Simulation summary

| Crystal | Space group | Functional | Average linear CTE at room temperature from full quasi-harmonic PBEsol calculations [ppm/K] |
|---|---|---|---|
| δ′-LiAl3 | No. 221 | PBEsol, fully quasi-harmonic | 20.5 |
| AsTe | No. 225 | PBEsol, fully quasi-harmonic | 23.7 |
| rocksalt ThGe | - | PBEsol, fully quasi-harmonic | 7.2 |
| LuNi2Al | No. 225 | PBEsol, fully quasi-harmonic | 15.2 |
| CeCoSi2 | No. 63 | PBEsol, fully quasi-harmonic | 9.7 |
| L21 ScPd2Al | - | PBEsol, fully quasi-harmonic | 14.9 |